Calculated properties

Calculations on HgPb₃Te₄ (Pm3̄m) with LDA yield a volume of 31.0 Å^3/atom.
With PBEsol, we obtain for the TaMoN(101) surface (P4/nmm) (5.7 Å film) a D(E) averaged from about 0.2 eV below to about 0.2 eV above EF of 0.745 states/eV per atom.
Calculations on the NbRuGe(112̄0) surface (P6̄m2) (10.6 Å film) with vdW-DF-cx yield a D(E) averaged from about 0.2 eV below to about 0.2 eV above EF of 0.818 states/eV per atom.
Calculations on W₂PtAl₃ (R3̄m) with HSE06 yield a D(E) averaged from about 0.4 eV below to about 0.4 eV above EF of 0.301 states/eV per atom, a GH of 134.5 GPa, a Young's modulus (Voigt–Reuss–Hill average) of 333.5 GPa, a C11 of 371.9 GPa, a C12 of 116.6 GPa and a C13 of 114.0 GPa.
With rVV10, we obtain for PuBr3 (Cmcm) a maximum local spin moment of 4.813 Bohr magnetons.
With HSE06, we obtain for ordered Cd₀.₈₇₅Zn₀.₁₂₅S₀.₇₅Se₀.₂₅ (P3m1) a calculated largest energy gap near the Fermi level of 1.752 eV and a calculated gap between the highest occupied and lowest unoccupied levels of 1.752 eV.
With r²SCAN, we obtain for a neutral S-site vacancy in BaZnS₂O₈ (P3̄) (36-atom cell, from the pure elements) a formation energy E_f of 13.74 eV.
Calculations on the (001) surface of Sr2Pd (Pnma) (9.6 Å film) with r²SCAN+SOC yield a calculated bandgap energy of 0.00 eV.
With r²SCAN, we obtain for a neutral Si vacancy in Ge4Si (I41/amd) (50-atom cell, Si-rich) (remark: doubtful) a formation energy E_f of 3.06 eV.
With vdW-DF3-opt1, we obtain for HfWSi (Pnma) a D(E) averaged from about 0.4 eV below to about 0.4 eV above EF of 0.405 states/eV per atom.
Calculations on neutral interstitial C in Mg₂YSnN (P4/mmm) (30-atom cell, from the pure elements) with PET-MAD-S 1.6 (machine-learned potential) yield a formation energy E_f of 2.47 eV.
Calculations on ordered Hf₄In₀.₅Ga₀.₅C₂Te (Imm2) with MACE-MPA-0 (machine-learned potential) yield a volume of 17.3 Å^3/atom.
Calculations on the (100) surface of CaRuRhC2 (I-4m2) (7.4 Å film) with r²SCAN+SOC yield a D(E) averaged from about 0.2 eV below to about 0.2 eV above EF of 0.292 states/eV per atom.
Calculations on the CaRh₂Al₂(100) surface (P4/nmm) (8.5 Å film) with PET-MAD-S 1.6 (machine-learned potential) yield a surface energy per unit area of 1.45 J/m².
Calculations on MgY₂Sc (P4mm) with r²SCAN yield a lattice parameter along the a axis of 3.613 Å, a length of lattice vector c of 8.732 Å, a crystallographic density Dx of 3.598 g cm⁻³, a mean nearest-neighbor separation of 3.231 Å and a shortest nearest-neighbor distance of 3.093 Å.
With TASK, we obtain for the Li₄SeO₅(001) surface (C2/c) (15.5 Å film) an E_vac − E_VBM of 5.60 eV.
With LDA, we obtain for LiBa₂CuP₂ (P6̄m2) a calculated Eg (direct) of 0.504 eV.
Calculations on a neutral Pd-site vacancy in Ti₈Ru₃Pd (P4/mmm) (48-atom cell, from the pure elements) with r²SCAN yield a formation energy E_f of 2.51 eV.
Calculations on a neutral In vacancy (next to 3 N) in In5N2PAs2 (Imm2) (30-atom cell, from the pure elements) with PBEsol yield a formation energy E_f of 3.89 eV.
Calculations on the Ag₂SiAs₂(110) surface (I4̄2d) (9.6 Å film) with r²SCAN+D3(BJ)-ATM yield an electron affinity of 4.02 eV.
Calculations on Y₄ScS₄ (I4/m) with PBEsol yield a D(E) averaged from about 0.2 eV below to about 0.2 eV above EF of 0.597 states/eV per atom, a GH of 45.86 GPa, a Young's modulus (Voigt–Reuss–Hill average) of 117.5 GPa, a C11 of 168.3 GPa, a C12 of 61.10 GPa and a C13 of 31.07 GPa.
With SevenNet-0 (machine-learned potential), we obtain for the (010) surface of In2AlNP2 (Imm2) (9.8 Å film) a surface energy per unit area of 0.57 J/m².
Calculations on the CaRu₂O₆(112̄0) surface (P3̄1m) (5.2 Å film) with SCAN+rVV10 yield an electron affinity of 4.58 eV.
Calculations on ordered Cs₀.₂₅Rb₀.₂₅K₀.₅CaSb (I4mm) with PET-OMat-S (machine-learned potential) yield an incompressibility of 18 GPa.
Calculations on S substituting for O (next to 2 Sb) in Ba₃AlSb₂O₉ (P3̄m1) (1 in 18) with PBEsol yield a D(E) averaged from about 0.4 eV below to about 0.4 eV above EF of 0.068 states/eV per atom.
Calculations on Mg₃PtAu₂ (P4/mmm) with PBEsol yield a D(E) averaged from about 0.2 eV below to about 0.2 eV above EF of 0.318 states/eV per atom.
Calculations on a neutral Pd-site vacancy (site 2 of 2) in Pd₃AuTe₈ (C2/m) (36-atom cell) with PBEsol yield a D(E) averaged from about 0.4 eV below to about 0.4 eV above EF of 0.506 states/eV per atom.
Calculations on the Cs₂AgCuBr₆(100) surface (I4/mmm) (14.8 Å film) with HSE06 yield a calculated Eg (direct) of 1.103 eV.
With WC, we obtain for CdIn₇P₄As₃Sb (P1) (close pair) (remark: doubtful: it includes the strain energy of another functional's geometry) a pair association energy (negative favors association) of 0.279 eV.
Calculations on Al substituting for Zn in Hf2PdZnGe2 (Pmc21) (1 in 4) with MACE-MPA-0 (machine-learned potential) yield a substitution energy of -0.12 eV.
Calculations on LaYCo₄ (Pmmm) with r²SCAN yield a D(E) averaged from about 0.4 eV below to about 0.4 eV above EF of 0.648 states/eV per atom, a spin polarization around the Fermi energy of -18.63 % and a maximum local spin moment of 1.589 Bohr magnetons.
With PBEsol, we obtain for Co substituting for Ru in RuCuAl₄ (I4/mmm) (1 in 4) a D(E) averaged from about 0.4 eV below to about 0.4 eV above EF of 0.471 states/eV per atom.